DFT results

Within HSE06, a neutral O vacancy (site 2 of 4) in Ag3AsO4 (space group P-1) (32-atom cell, from the pure elements) (remark: doubtful: it includes the strain energy of another functional's geometry) is found to have a formation energy E_f of 1.70 eV.

A neutral N vacancy (next to 4 In) in In3AlN4 (space group Pmm2) (32-atom cell, from the pure elements) was studied in PBEsol, where its formation energy E_f equals 1.43 eV.

Within r2SCAN, a neutral Au vacancy in V2AuS4 (space group Imm2) (35-atom cell, from the pure elements) is found to have a formation energy E_f of 0.32 eV.

Within HSE06, a neutral vacant Se site (next to 1 Cu and 3 In) in BiCuIn4Se8 (space group R3m, rhombohedral) (28-atom supercell, elemental reference states) (remark: doubtful: it includes the strain energy of another functional's geometry) is found to have a formation energy E_f of 1.65 eV.